Q: What does r2SCAN molecular dynamics give for the recoil ejection of SiCl from the surface of Si0.5Ge0.5(100)-(2×1) fully H-terminated on the dimers, with 3.3 Cl per nm² on former H sites (9.558 eV outward normal kick, whole SiCl moiety, anchored by 2 Si-Si and 1 Si-Ge back-bonds, Si 2.00 Å below the highest atom, 1.22 nm² cell, 0 K, 1 trajectory)?
A: The magnetisation integrated within the SiCl group's atomic spheres at t = 9.69 fs is 0.00 μ_B, the magnetisation integrated within the SiCl group's atomic spheres at t = 20.1 fs is 0.00 μ_B, the magnetisation integrated within the SiCl group's atomic spheres at t = 33.47 fs is 0.00 μ_B, the magnetisation integrated within the SiCl group's atomic spheres at t = 48.68 fs is 0.00 μ_B, the magnetisation integrated within the SiCl group's atomic spheres at t = 64.08 fs is 0.04 μ_B and the magnetisation integrated within the SiCl group's atomic spheres at t = 86.08 fs is 0.00 μ_B.